According to r²SCAN, orthorhombic PtPd2Fe in Fmmm, no. 69 (ferromagnetic (010) sheets with alternating magnetization) has a calculated E_g of 0.0 eV.
According to PET-OMat-S (machine-learned potential), monoclinic Sb4Ga3BN8 in Pm, no. 6 (remark: without LO-TO splitting) has a maximum zone-center phonon frequency (no LO-TO splitting) of 843 cm-1.